DFT-PBE run on PdNiSi (P31m), neutral vacant Si site (next to 6 Ni and 3 Pd), 27-atom supercell finished: avg. 1NN radial relaxation around the defect (+ outward, − inward) = -0.040 Å, maximum host-atom displacement = 0.058 Å
DFT-PBE run on Ga3PAs2 (P3m1), neutral vacant Ga site (next to 1 As and 3 P), +0.5% equibiaxial strain in (0001) ∥ cubic {111}, supercell size: 24 atoms finished: avg. 1NN radial relaxation around the defect (+ outward, − inward) = -0.129 Å, maximum host-atom displacement = 0.298 Å